At the HSE06 level, Sr2SnH8 (C2/m) (-2% biaxial strain in the (001) plane) shows a cell parameter a of 9.685 Å, a unit-cell parameter b of 7.385 Å, a c lattice constant of 4.642 Å, a density of 3.191 g/cc, a nearest-neighbor distance averaged over all atoms of 2.045 Å and a shortest bond length from H to its first coordination sphere of 1.776 Å.
According to PBEsol, Ti8Fe6IrPt (I4/mmm) (-3% biaxial strain in the (110) plane) has an electronic DOS in a window of about ±0.4 eV centered on the Fermi energy of 0.821 states/eV per atom, an elastic strain energy of 27.17 meV/atom and an average in-plane stress (tensile positive) of -10.10 GPa.
At the PBEsol level, InCuAl2O4 (P-6m2) shows a C44 of 44.11 GPa, a Poisson's ratio (Voigt–Reuss–Hill average) of 0.281, a longitudinal sound velocity vl (polycrystalline) of 7.020 km/s, a transverse sound velocity vt of the polycrystalline aggregate of 3.877 km/s and a θD from elastic constants of 581.1 K.
According to LDA, Ta5WRu4 (P4/mmm) (remark: doubtful: it includes the strain energy of another functional's geometry) has a heat of formation of -0.2 eV/atom.
At the PBEsol level, GaIn3AlN5 (Imm2) shows a cell volume per atom of 14 Å3/atom.
At the r2SCAN level, RuCoPbO6 (P312) shows a magnetic moment of 0.1 μB per atom.
According to PBEsol, Mg2Sb2O7 (C2/m) has a mean distance d_avg of the 4 nearest atoms from the Sb site of 1.908 Å.
According to LDA, Si3Ge5 (R3m) has a calculated VBM–CBM gap of 0.3 eV.